{"compound": "a-InGaZnO₄", "system": "In atom (bonded to 6 O; to 5 O without the defect; 2.56 Å from the defect) at interstitial H (charge -1; as a hydroxyl; nearest metals Ga at 2.5 Å, In at 2.6 Å, Zn at 2.8 Å, Zn at 2.9 Å and In at 3.1 Å)", "method": "r2SCAN meta-GGA", "remark": "such values missed their lab check, which had only other elements; a learned potential made the glass; it may ionize in a larger cell; metals trap two of the electrons, and in HSE06 such forms are almost never as stable as charge +1; the sign means little, as η is near 1", "quadrupole coupling C_Q of ¹¹⁵In [MHz]": -70, "field-gradient asymmetry η": 0.97}